| formula | case | theory | ionization potential (IP) [eV] |
|---|---|---|---|
| InGaSe<sub>2</sub> | freestanding sheet, +2% biaxial strain in its plane | PBE+D3(BJ) | 5.55 |